Calculated properties

With r2SCAN+rVV10, we obtain for hexagonal CsGdTe2 (space group #194) a net spin moment of 0.0 Bohr magnetons per atom.